formula & space group & method & net magnetization [μ_B/atom] \\
\hline
Sc$_{3}$SeTe$_{2}$ & I4/mmm & r2SCAN+rVV10 & 0.00 \\